Formula, Space group, Case, Functional, Remark, Result
Sr₂ZrBiO₆, P2₁/c, uniaxial strain ∥ [010]: -0.75%, MACE-MPA-0 (machine-learned potential), -, strain-induced change in total energy 0.396 meV/atom; uniaxial stress σ (positive in tension) -1.109 GPa
V₃Mn₄Ga, Pmmm, -, PBEsol, -, bulk modulus B0 229 GPa
Ti₆CoPt, I4/mmm, -, PET-OMat-S (machine-learned potential), -, lowest optical-branch frequency at the BZ center (negative for an imaginary mode) 98.43 cm^-1
Sc₆Bi₄SeS, C2, -, PET-MAD-S 1.6 (machine-learned potential), -, shear modulus (VRH average) 43.01 GPa; isotropic Young's modulus in the Voigt–Reuss–Hill (VRH) scheme 105.7 GPa; Poisson's ratio (Hill) 0.228; longitudinal sound speed in the polycrystalline material 4.205 km/s; transverse wave speed cT in a polycrystalline solid 2.496 km/s; ΘD (elastic) 283.8 K
Ga₂Al₄P₅As, P3m1, -, r2SCAN, -, average electron effective mass 0.34 m0
H5PCl2, Imm2, -, HSE06+D3(BJ), -, lowest optical-branch frequency at the BZ center (negative for an imaginary mode) 26.73 cm^-1
Mg₂ScIn₃, Cmmm, -, MACE-MPA-0 (machine-learned potential), -, average volume per atom 22.6 A^3/atom
Fe₃Cu, Pm3̄m, -, LDA, -, average volume per atom 10.4 A^3/atom
ordered Si₀.₅Ge₂.₅N₄, Pm, sheared by +3.6% between the [001] and [010] axes, M06-2X, -, theoretical Eg 7.49 eV
MnS₆F₂, C2/m, alternating spin-up and spin-down (001) planes, r²SCAN+rVV10, -, average volume per atom 18.4 A^3/atom
Ag₂In₂GaSn₃, C222, "biaxial ε∥ = +2%, (100) plane", r2SCAN, "doubtful: the k-mesh, or the interpolation on it, may be too coarse", strain-induced change in total energy 2.993 meV/atom; average of the two in-plane principal stresses (tension taken as positive) 1.194 GPa
Nb₂MoO₈, Cmm2, lattice parameters set to V₂MoO₈ values, HSE06, -, average electron effective mass 0.85 m0
Na₂ZnSiSe₄, I4̄2m, -, DD-r²SCANH, -, theoretical Eg 2.61 eV
Co₃Sb, Pm3̄m, -, revTPSS, -, formation energy 0.00 eV per atom
SrMg₂Hg₆, Immm, "biaxial ε∥ = +3.6%, (001) plane", HSE06, -, average volume per atom 26.4 A^3/atom
TiMo4Ge3, I4/mmm, -, BEEF-vdW, -, average volume per atom 15.5 A^3/atom